- HfAgInSn (space group Pmmm): DFT (PBEsol) frequency of the lowest Γ-point optical mode (negative values denote imaginary frequencies) 79.21 1/cm, electron-phonon interaction constant lambda 0.409, electronic MFP λe (T = 300 K) 8.964 nm